Simulation summary

| Crystal | Method | Remark | Minimum energy thermochemically required for the reaction at 0 K [eV] |
|---|---|---|---|
| gas-phase ZrCl(NH₂)₂⁺ production via e⁻ + ZrCl(NH₂)₃ → ZrCl(NH₂)₂⁺ + NH₂ + 2e⁻ | PBE0-D3(BJ)//ωB97X-D3(BJ) | not checked against measurements | 10.54 |
| ZnH⁻ + H dissociation channel of electron attachment to an isolated ZnH₂ molecule | r2SCAN-D4//ωB97X-D3(BJ) | not checked against measurements | 2.54 |
| gas-phase DI channel e⁻ + SiCl₂Br₂ → 2e⁻ + SiClBr₂⁺ + Cl | ωB97M-V//ωB97X-D3(BJ) | not checked against measurements | 12.22 |
| gas-phase DI channel e⁻ + WO₂F₂ → 2e⁻ + WO₂F⁺ + F | CCSD(T)//ωB97X-D3(BJ) | not checked against measurements | 15.73 |
| gas-phase dissociative ionization e⁻ + ReO2Me → Re(O)Me + O⁺ + 2 e⁻ | r2SCAN-D4//ωB97X-D3(BJ) | not checked against measurements | 20.79 |
| Si(CF₃)Cl⁻ + Cl dissociation channel of electron attachment to an isolated Si(CF₃)Cl₂ molecule | B2GP-PLYP-D3(BJ)//ωB97X-D3(BJ) | not checked against measurements | 1.48 |
| the gas-phase dissociative electron attachment e⁻ + WH2F4 → WH2F3 + F⁻ | PBE0-D3(BJ)//ωB97X-D3(BJ) | not checked against measurements | 1.56 |
| the gas-phase dissociative ionization e⁻ + FeO → Fe + O⁺ + 2 e⁻ | ωB97M-V//ωB97X-D3(BJ) | not checked against measurements | 17.60 |